{"formula": "WSnS3Se(110)", "sg": "Imm2", "case": "15.3 Å film", "xc": "MACE-MPA-0 (machine-learned potential)", "surface energy [J m⁻²]": 0.3}
{"formula": "KBr3 (potassium tribromide)", "sg": "P-1", "case": "(001)-oriented surface, 14.0 Å film", "xc": "DFT-r2SCAN", "ionization potential [eV]": 6.4}
{"formula": "GeAs2Te4", "sg": "R-3m", "case": "Sb_As center, 1 in 8", "xc": "rev-vdW-DF2", "ΔE_sub [eV]": -0.2}
{"formula": "NbCo2Al3", "sg": "P4/mmm", "case": "neutral V_Al center (4-fold site), 24-atom cell, from the pure elements", "xc": "DFT-PBEsol", "remark": "doubtful", "defect formation enthalpy ΔHf [eV]": 3.2}
{"formula": "InGaAsSb", "sg": "P1", "case": "neutral As_In center (site 2 of 2), 32-atom cell", "xc": "DFT-HSE06", "calculated max. energy gap near EF [eV]": 0.204, "calculated E_LUMO − E_HOMO [eV]": 0.204}
{"formula": "Tl6SePo2", "sg": "C2/m", "case": "(001) surface, 8.2 Å film", "xc": "DFT-HSE06", "calculated VBM–CBM gap [eV]": 0.3}
{"formula": "YSc3In2N6", "sg": "P2/m", "xc": "DFT-r2SCAN", "lattice constant a [angstrom]": 5.702, "unit cell dimension b [angstrom]": 3.276, "unit-cell parameter c [angstrom]": 7.980}
{"formula": "MoNi2Si3", "sg": "Pmc21", "xc": "DFT-HSE06", "calculated VBM–CBM gap [eV]": 0.0}